| formula | functional | distance between the newly bonded Pt and H atoms in the first product [Å] | MBO(Pt–H) for the new bond in the first product | Hirshfeld stockholder charge on the first product's platinum atom [e] | newly formed Al–C bond distance in product 2 [Å] | Mayer's bond order for the new aluminum-carbon bond in the second-listed product | Hirshfeld charge on Al in the second product [e] |
|---|---|---|---|---|---|---|---|
| vapor-phase conversion of Pt(CH2CHCH2)2 and AlH3 into PtH(CH2CHCH2) and AlH2(CH2CHCH2) by exchange of ligands | ωB97X-D3(BJ) | 1.61 | 0.93 | 0.15 | 2.01 | 1.56 | 0.39 |